Crystal, Symmetry, System, Method, Remark, Result
delafossite silver indium oxide, "R-3m, no. 166", "Zn replacing In (Zn_In), site fraction 1/7", DFT (r2SCAN), -, largest local spin magnetic moment μ_spin 0.074 μ_B
InZnPtZr, -, "(110) film, ≈9 Å thick, In → Al substitution at the outermost In sites", DFT (PBEsol), doubtful: the gap is so narrow that the bands may be crossed or inverted, computed band gap Eg 0.0 eV